Calculated properties

Ge segregant at the Al-terminated Rh(111)/α-Al₂O₃(0001) coincidence interface, optimal segregation site, A = 0.75 nm² per solute, coincidence lattice of 3:1 surface meshes, azimuthal rotation 30°, Al₂O₃ strained by -2.2% and -2.2% by r²SCAN (remark: an idealized interface, with no sites tried inside the Al2O3; the host has moments that may be an artifact) → shortest Ge–Rh interatomic distance involving the solute 2.62 Å, Voronoi atomic volume of segregated Ge 13.4 Å3